{"formula": "Ti₃Pd₂PtGe₂Si", "sg": "Amm2", "xc": "r²SCAN", "formation enthalpy [eV atom⁻¹]": -0.8}